First-principles data

r2SCAN gives the thallium manganese ruthenium oxide Tl$_4$MnRu$_3$O$_{14}$ (R$\bar{3}$m, rhombohedral) a net spin moment of 0.14 μ_B/atom. r2SCAN gives Cr3Si-type Ti$_3$Pt (remark: the magnetic order is undecided) a net spin moment of 0.12 μ_B/atom. r2SCAN predicts that the tantalum ruthenium silicide TaRuSi (Pnma, orthorhombic) has a net spin moment of 0.00 μ_B/atom. r2SCAN+rVV10 predicts that the sodium calcium iridium oxide NaCa$_2$Ir$_2$O$_7$ (Cmc2$_1$, orthorhombic) (remark: the magnetic order is undecided) has a net spin moment of 0.25 μ_B/atom.